Calculated properties

r2SCAN+rVV10 gives Ag2 Be1 S2 Se2 Si1 (No. 5) a mass per unit volume of 4.85 g cm⁻³, an energy relative to the most stable decomposition products of 45 meV atom⁻¹ and a cohesive energy of 3.89 eV/atom.
r2SCAN meta-GGA gives As4 Ge3 Ir4 Pt4 Rb4 Si1 (No. 99) a mass per unit volume of 8.69 g cm⁻³, an energy relative to the most stable decomposition products of 61 meV atom⁻¹, a cohesive energy of 4.60 eV/atom and a density of states at the Fermi energy of 0.39 per eV per atom.
r2SCAN+rVV10 predicts that Ba7 Po1 S6 (No. 148) has a mass per unit volume of 4.69 g cm⁻³, an energy relative to the most stable decomposition products of 34 meV atom⁻¹ and a cohesive energy of 4.92 eV/atom.
r2SCAN+rVV10 gives Ba4 K1 Sb3 (No. 62) a mass per unit volume of 4.76 g cm⁻³ and a cohesive energy of 3.44 eV/atom.